DFT results

Al$_7$P$_4$As$_2$Sb [P1], keeping the Ga$_7$P$_4$As$_2$Sb lattice
functional: PBE+D3(BJ)
reciprocal of the direction-averaged inverse hole effective mass: 0.355 m0

InAl$_3$P$_2$As$_2$ [Pmm2], under uniaxial strain of -0.8% in the [100] direction
functional: MACE-MPA-0 (machine-learned potential)
cell volume per atom: 23.2 A^3/atom

rhombohedral Bi [R$\bar{3}$m], biaxial ε$_∥$ = +1.5%, (0001) plane
functional: PBEsol
min. optical phonon freq. at Γ (imag. as negative): 57.28 1/cm

AlB$_2$N$_3$ [Imm2], +2.25% shear deformation between [010] and [001]
functional: GW (G₀W₀@PBEsol)
computed electronic band gap: 4.50 eV